First-principles data

SnTi2Pb3O9 in No. 99 by DFT (PBE) → electron effective mass m* 0.78 mₑ
AlGaYN3 in No. 8, [100] axis strained by +3%, remaining dimensions unchanged by DFT (PBE) → electron effective mass m* 0.72 mₑ
TaVO5 in Pm by DFT-LDA (remark: doubtful) → electron effective mass m* 0.61 mₑ
TiPb9O11 in No. 75 by DFT-LDA → electron effective mass m* 0.45 mₑ
K3SbTe4 in No. 217 by DFT (PBEsol) (remark: doubtful: the gap is so narrow that the bands may be inverted) → electron effective mass m* 0.38 mₑ
Mo2TlScO8 in No. 164, +1.2% [0001] uniaxial strain by DFT-LDA (remark: doubtful) → electron effective mass m* 1.29 mₑ
PbLa2ZrO6 in R32 by DFT (PBEsol) → electron effective mass m* 1.75 mₑ
VTl3Se4 in No. 217 by revTPSS → electron effective mass m* 1.38 mₑ